Calculated properties

Compound	Symmetry	System	Theory	Result
fluorite calcium difluoride	-	-	a fit to the RPA's screening (on r²SCAN's bands)	inverse range of the dielectric screening 1.52 Å⁻¹
Pt7Rh16Sc (20-1)	Cm	-	r2SCAN	surface energy per unit area 2.33 J/m²
3R β-cuprous thiocyanate	R3m	P interstitial defect	the study of a defect (r²SCAN, against HSE06's band edges)	defect formation energy for a midgap Fermi level, minimized over the allowed atomic chemical potentials 3.26 eV; interstitial formation energy at mid-gap (elemental reference) 2.14 eV
Al2HgSe4	Fd-3m	-	r2SCAN	E_form -0.77 eV per atom
AuInLa	P-62m	-	r²SCAN+rVV10	elastic shear modulus 37 GPa; E 97 GPa
As4BaMg5	P-3m1	-	derived from HSE06, and from the study of doping limits (r²SCAN, against HSE06's band edges)	energy difference between the n-type and p-type doping limits 1.88 eV
NdNi2Ge2	I4/mmm	(116) surface, no spin	r2SCAN	electron work function 3.87 eV
YMnB	Cmcm	(111) surface	r2SCAN	electron work function 2.72 eV